## B₃N (P4̄m2)
DFT-r2SCAN results
net magnetic moment μ: 0.00 μ_B/atom

## molybdomenite (PbSeO₃)
DFT-HSE06 results
calculated band gap: 4.01 eV
expt.: band gap = 3.17 eV

## Sc2CuAl (Fm-3m)
r²SCAN+rVV10 results
calculated density: 4.09 g/cm³
signed distance to the hull of all other phases (positive above): 45 meV per atom
cohesive energy of the solid: 4.42 eV/atom
total DOS at the Fermi energy: 0.62 per eV per atom

## Zn2B2O5 (P-1)
DD-r²SCANH with spin-orbit coupling results
calculated band gap: 7.48 eV

## CeNCl (P4/nmm)
r²SCAN+rVV10 results
net magnetic moment μ: 0.00 μ_B/atom

## LiCdGaF₆ (P3̄1c), temperature: 300
Boltzmann equation in PET-MAD, on a structure that the potential relaxed and DFT didn't results
isotropic average of the lattice thermal conductivity κl at 300 K from MLP-based BTE calculations: 2.20 W/m-K
largest principal value of the lattice thermal conductivity tensor at 300 K (machine learning interatomic potential, phonon BTE): 2.86 W/m-K
Boltzmann-transport lattice thermal conductivity κl along the poorest-conducting direction at 300 K from a machine-learned force field: 1.87 W/m-K
ratio of maximum to minimum directional lattice thermal conductivity at 300 K from the Boltzmann transport equation with a machine learning interatomic potential: 1.53
average lattice thermal conductivity without isotope scattering at 300 K from the Boltzmann transport equation with a machine-learned interatomic potential: 2.21 W/m-K
average phonon broadening relative to mode frequency at 300 K from the BTE with a machine-learning force field: 5.7 %

## BaAgSn3 (I4mm)
DFT-r2SCAN results
volume: 29.1 A^3/atom

## K4BaBi2 (Pmm2)
DFT-r2SCAN results
volume: 44.3 A^3/atom

## SrErGa (Pnma)
DFT-r2SCAN results
volume: 29.8 A^3/atom

## SnHPO3 (R3)
r²SCAN+rVV10 results
net magnetic moment μ: 0.00 μ_B/atom

## BaBi₂Sb (P4/mmm)
r²SCAN+rVV10 results
net magnetic moment μ: 0.00 μ_B/atom

## RbAl2TaO6 (R-3)
DFT-r2SCAN results
volume: 15.0 A^3/atom